compound; symmetry; case; theory; remark; result
amorphous In-Ga-Zn-O (In:Ga:Zn = 2:1:1); -; "O atom (bonded to 3 In and 1 Ga; 3.84 Å from the defect) at interstitial H (charge -1; as H on metal; nearest metals Ga at 1.6 Å, In at 2.1 Å, Ga at 2.9 Å, Ga at 3.3 Å and Ga at 3.7 Å)"; LAK on r2SCAN geometries; "such values missed their lab check; a learned potential made the glass; usually not the lowest form at this charge; includes a lasting rearrangement of the glass"; ¹⁷O quadrupolar coupling constant C_Q 2.56 MHz
a-InZnO (In:Zn = 1:3); -; "O atom (bonded to 1 In and 3 Zn; 3.74 Å from the defect) at interstitial H (charge -1; as H on metal; nearest metals Zn at 1.6 Å, Zn at 1.7 Å, Zn at 2.6 Å, Zn at 2.6 Å and Zn at 2.8 Å)"; r2SCAN meta-GGA; "such values missed their lab check; a learned potential made the glass; usually not the lowest form at this charge; includes a lasting rearrangement of the glass"; "¹⁷O quadrupolar coupling constant C_Q -4.08 MHz; quadrupolar asymmetry 0.24"
decomposition of the SiF adsorbate to F and Si adatoms on molybdenum (321); -; -; RPBE//rev-vdW-DF2; not checked against measurements; surface reaction energy ΔE, each adsorbate in its own cell -0.64 eV
gaseous MePO3H2⁺; -; doublet, cation of: methylphosphonic acid; ωB97X-D3(BJ); -; "C-H bond distance 1.092 Å; distance between C and P 1.753 Å; minimum P-O bond length 1.550 Å; largest bond distance r(P–O) 1.593 Å; O-H bond distance 0.970 Å"
He–Ti pair (neutral atoms, isolated); -; lowest-energy state found, with respect to the isolated atoms; scalar-relativistic ωB97M-V; not checked against measurements; "two-body interaction energy at 0.25 Å separation 717.0 eV; two-body interaction energy at 0.3 Å separation 485.8 eV; two-body interaction energy at 0.35 Å separation 337.2 eV; two-body interaction energy at 0.4 Å separation 239.5 eV; two-body interaction energy at 0.45 Å separation 174.1 eV; two-body interaction energy at 0.5 Å separation 129.5 eV"
surface reaction N2O_ads → NO_ads + N_ads on single-crystal Rh(111); -; -; RPBE//rev-vdW-DF2; not checked against measurements; surface reaction energy ΔE, each adsorbate in its own cell -1.74 eV
CrB-type YGe; Cmcm; r2SCAN structure, axes c < a < b; LAK; -; ballistic conductance per unit area across the (111) plane 0.495 ×10¹⁵ S/m²
FeH(CO)2⁻ + CO⁺ ion-pair channel of gas-phase FeH(CO)3 under electron impact; -; -; PBE0-D3(BJ)//ωB97X-D3(BJ); "not checked against measurements; the double hybrid and the other functionals disagree"; reaction threshold energy from thermochemistry at 0 K 13.90 eV
180° DW on (010) in o-Hf0.986Si0.014O2 (Pca21); -; tetragonal distortion of equal sign in both domains, polar layers at the same height, 1 random configuration, cell size 216 sites; HSE06 on r2SCAN+rVV10 geometries; "not checked against measurements; the walls aren't all flat; a lower form on the path isn't counted"; EDW 284 mJ/m²
baddeleyite (O2Zr); -; aluminum on the zirconium site (AlZr), μ_tot(q = 0) = 1 μB, μ_tot(q = -1) = 0 μB; HSE06 hybrid DFT; the same atoms are lower as another defect; "ΔQ in the one-dimensional configuration coordinate diagram (0/-1) 2.79 amu^½ Å; peak atomic displacement for the 0/-1 charge-state pair 0.25 Å"
H interstitial defect in amorphous InGaZnO4; -; 168-atom model no. 1; HSE06 + transition-state theory with r2SCAN prefactors; "a learned potential made the glass; the activation energy is too high, to judge by measurements; the highest saddle's energy is only estimated"; "Arrhenius Ea of defect diffusivity D, charge +1, 100–400 °C 1.35 eV; log10 of the diffusion prefactor in cm²/s (charge +1, 100 to 400 °C) -0.1"
hydroxylated α-cristobalite SiO2(101) with 4.9 single silanols per nm²; -; etch step (*O)3Si(OH) + HCl(g) + H2O(g) → (*O)3SiCl + H2O(g) + H2O(g) (HCl replacing OH, with H2O as the proton's relay), surface unit cell of 1.63 nm²; r2SCAN+rVV10; -; "ZPE correction to the co-adsorption energy of the two molecules in the pre-reaction state 0.25 eV; zero-point energy correction to the reaction energy, from separated reactants to separated products 0.04 eV"